Crystal  Symmetry  System  Functional  Remark  Result
In$_2$Ga$_2$AsSb$_3$  R3m, no. 160  on the lattice of In2Ga2PSb3  PBEsol  -  mean distance to the nearest neighbour 2.613 Å; mean distance from the As site to its 4 nearest neighbours 2.593 Å
Sn$_2$ZrTiO$_6$  Amm2, no. 38  -  PBE  -  volume 15 Å³/atom
ScYAl2O6  P4/mmm  -  PBEsol  -  hole mass (harmonic mean over directions) 0.683 m_e; shear modulus (Hill average) 137.7 GPa; Young's modulus (Hill average) 340.5 GPa; elastic constant C11 407.0 GPa; elastic constant C12 122.7 GPa
HfSi$_7$C$_8$  P3m1, no. 156  -  MACE-MPA-0 (machine-learned potential)  without LO-TO splitting  top optical phonon 856 cm-1
W$_3$MoTe$_8$  -  ultrathin sheet  r2SCAN  -  electron affinity 3.8 eV
GaAl$_5$As$_6$  Cm, no. 8  +1% uniaxial strain along [100]  PBE  -  computed smallest direct gap 1.089 eV
K$_2$CaH$_2$Br$_2$  P4/mmm, no. 123  -  r²SCAN+D3(BJ)  -  energy of formation -1.4 eV/atom
TiMn5Sn2  Amm2  -  PBE  doubtful  net moment 1.2 μB/atom